Calculated properties

Within RPBE-D3//r2SCAN+rVV10, Si₂H₆ on the (101) face of low-cristobalite SiO₂ bearing 4.9 single silanol groups per nm² (0.61 intact molecules per nm²) (remark: the same calculation in r2SCAN+rVV10 missed its lab check) is found to have an adsorption energy (negative if bound) of -0.30 eV.